crystal & space group & functional & G [GPa] & Young's modulus [GPa] \\
\hline
cubic Tm3GaC (thulium gallium carbide) & Pm-3m & r2SCAN meta-GGA & 80 & 187 \\
rhombohedral Cr2Sb2O11 & R32 & r²SCAN+U & 26 & 57 \\
tetragonal intermetallic YPb2 & I41/amd & r2SCAN meta-GGA & 21 & 55 \\
HfNiBe4 & P-6m2 & r2SCAN meta-GGA & 106 & 258 \\
mu-phase Ni7Ta6 & - & r²SCAN+rVV10 & 116 & 298 \\
orthorhombic CdHg2Te2S & Cmc21 & r²SCAN+rVV10 & 14 & 37 \\
Nb9O21(AsO4) & C2 & r2SCAN meta-GGA & 75 & 194 \\
tetragonal Cd2OS & I-42d & r2SCAN meta-GGA & 16 & 46 \\